Hf$_5$NiSn$_3$ (space group #193)
functional: DFT-PBE
total magnetic moment per atom: 0.0 Bohr magnetons per atom

Fe$_3$Pt (space group #221)
functional: PW91
remark: doubtful
electronic density of states near the Fermi level (within about 0.2 eV): 1.669 states/eV per atom
⟨v$_F$⟩: 3.349 10⁵ m/s

MgTe (space group #194), at 4 GPa
functional: DFT (LDA)
calculated lowest direct band-gap energy E$_{dir}$: 0.591 eV
observed: MgTe (zincblende, F-43m) at ambient pressure: band gap = 3.4 eV (direct, low temperature)

inverse trirutile Mn$_2$O$_6$Te (space group #136), -3% axial strain in the [110] direction
functional: DFT-PBEsol
remark: doubtful
electronic density of states near the Fermi level (within about 0.4 eV): 0.259 states/eV per atom
spin polarization around the Fermi energy: -10.48 %

HfS$_4$V (space group #7)
functional: DFT (r2SCAN)
remark: doubtful: it includes the strain energy of another functional's geometry
formation enthalpy: -1.2 eV atom⁻¹

Ag$_2$GeO$_2$ (space group #15), +1% axial strain in the [001] direction
functional: MACE-MPA-0 (machine-learned potential)
strain energy per atom: 0.483 meV atom⁻¹
axial stress under uniaxial loading (tensile positive): 0.934 GPa

BiSbSeTe$_2$ (space group #12), C2/m configuration, 67% heteroatomic pairs
functional: PET-OMat-S+D3(BJ) (machine-learned potential)
atomic volume: 31 Å3/atom

Fe$_2$O$_6$Te (space group #136), spin polarization neglected
functional: r2SCAN+rVV10
electronic density of states near the Fermi level (within about 0.4 eV): 0.588 states/eV per atom

BaLi$_2$ (space group #191)
functional: DFT-PBEsol
electronic density of states near the Fermi level (within about 0.2 eV): 0.795 states/eV per atom
⟨v$_F$⟩: 4.111 10⁵ m/s

Ge$_2$Si (space group #139)
functional: GFN1-xTB (tight binding)
remark: doubtful: it relaxed to a cell whose proportions differ from the given one's by over 8%
bulk modulus B: 43 GPa

diamond cubic Sn
functional: WC
calculated bandgap energy: 0.0 eV
observed: band gap = 0.0 eV (α, 300 K)

O$_7$TeZn$_4$ (space group #216)
functional: DFT-PBEsol
aggregate compressional wave velocity V$_P$: 5.835 km/s
polycrystalline shear wave velocity: 2.445 km/s
elastic-constant Debye temperature T$_D$: 346.4 K

CN$_3$Nb$_4$ (space group #164)
functional: DFT-PBEsol
a-axis length: 2.984 Å
cell parameter along the c axis: 10.94 Å
mass density: 8.379 g cm⁻³
mean NN distance: 2.183 Å
d$_{min}$(Nb–first shell): 2.178 Å
maximum distance from Nb to its first-shell neighbors: 2.235 Å

CCrMoN (space group #187), at 8 GPa
functional: DFT-PBEsol
(V − V$_0$)/V$_0$: -2.064 %

wurtzite BP (space group P63mc), +2% biaxial strain in the (0001) plane
functional: PBEsol+D3(BJ)
calculated bandgap energy: 1.0 eV
observed: unstrained BP (phase not stated): band gap = 2.1 eV (indirect, approximate)

GeSi (space group #11), +1% (001) biaxial strain
functional: Tersoff (force field)
atomic volume: 22 Å3/atom

OPd (space group #225)
functional: DFT-PBEsol
bulk modulus B: 205 GPa

CMg$_2$Na$_2$S (space group #99)
functional: SevenNet-l3i5 (machine-learned potential)
remark: without LO-TO splitting
ω$_{max}$(Γ): 477 cm-1

La$_2$O$_6$ScTi (space group #6), using the La$_2$LuScO$_6$ cell parameters
functional: DFT-PBE
total magnetic moment per atom: 0.1 Bohr magnetons per atom

NiO$_4$W (space group #13), +1.5% axial strain in the [001] direction
functional: DFT-PBEsol
electron effective mass m*: 0.82 m_0

GeInSbTe4, 2D sheet, keeping the GeBiSbTe4 lattice
functional: DFT-PBEsol
remark: doubtful: the gap is so narrow that the bands may be crossed or inverted
calculated lowest direct band-gap energy E$_{dir}$: 0.662 eV

NbO$_2$, two-dimensional crystal, isotropic in-plane strain of +0.5%
functional: DFT-PBE
work function Φ: 7.0 eV

Hf$_3$S$_4$Se$_2$, two-dimensional crystal
functional: PBE0@PBE
calculated bandgap energy: 2.4 eV

Ga2PAs (space group Pmn21)
functional: PET-OMAD-S (machine-learned potential)
remark: without LO-TO splitting
ω$_{max}$(Γ): 359 cm-1

BaCdMgO$_6$Te (space group #216)
functional: DFT (r2SCAN)
formation enthalpy: -2.0 eV atom⁻¹

FK (space group #225), at 12 GPa
functional: DFT-PBE
calculated lowest direct band-gap energy E$_{dir}$: 7.349 eV
observed: FK (rocksalt, Fm-3m) at ambient pressure: band gap = 10.7 eV

HfSe$_6$TiZr, two-dimensional crystal, isotropic in-plane strain of -1.2%
functional: DFT-PBE
remark: doubtful
electronic density of states near the Fermi level (within about 0.2 eV): 0.140 states/eV per atom

AgCo$_3$ (space group #187)
functional: EAM (force field)
elastic tensor component C$_{44}$: 47.75 GPa
Poisson's ratio (Hill): 0.350
aggregate compressional wave velocity V$_P$: 4.914 km/s
polycrystalline shear wave velocity: 2.358 km/s
elastic-constant Debye temperature T$_D$: 337.5 K

MnNi$_3$Pt$_3$Ru (space group #99), +3% (001) biaxial strain
functional: DFT-PBE
atomic volume: 14 Å3/atom

NbSi (space group #65)
functional: DFT-PBEsol
atomic volume: 15 Å3/atom

In2GaAlO6 (space group #8), +2% isotropic strain within the (001) plane
functional: DFT-PBE
remark: doubtful
directionally averaged hole effective mass (harmonic mean): 2.169 m_0

rock-salt GaN (space group #225)
functional: PBE+D3
bulk modulus B: 217 GPa
observed: bulk modulus = 208 GPa (NaCl type, bulk material, high-pressure phase, high-pressure X-ray diffraction)